Calculated properties

- β-Si3N4(0001) with 6.0 NH2 and 6.0 NH per nm², those unreacted N-H bonds that were held in place (11 per cell) around the step N-MoF5* + N2H4 → N-MoF4(NHNH2)* + HF (earlier: MoF6 binds at N-H and loses F as HF; one surface proton had also moved), 1.5 nm² cell: finite-field PBEsol (remark: not checked against measurements; each bond is taken as a local mode) ΣI_IR of their stretches (before the step, E ∥ surface normal) 129 km/mol
- (101) surface of α-cristobalite SiO₂ with 4.9 Q³ silanols/nm², those unreacted O-H bonds that were held in place (5 per cell) around the step O-H* + Si(nPr)Cl3 → O-Si(nPr)Cl2* + HCl, computational cell 1.6 nm² in area: finite-field PBEsol (remark: not checked against measurements; the product may have lower forms; each bond is taken as a local mode) combined infrared band strength of their stretches following the step, for polarisation normal to the surface 36 km/mol
- (111) face of germanium with one hydrogen atom chemisorbed on each outermost atom, those unreacted Ge-H bonds that were held in place (4 per cell) around the step Ge-H* + SiMe3(NMe2) → Ge-SiMe3* + HNMe2, computational cell 1.2 nm² in area: finite-field PBEsol (remark: not checked against measurements; each bond is taken as a local mode) ΣI_IR of their stretches (before the step, E ∥ surface normal) 95 km/mol